Computed values

wurtzite BeTe in P63mc (carriers: holes) was studied in PBEsol, with HSE06's band energies, where its relative contribution of acoustic modes to the resistivity of holes, to the nearest 5% equals 20 % and its density of states effective mass m*$_{d}$ of holes from HSE06 bands equals 0.38 mₑ.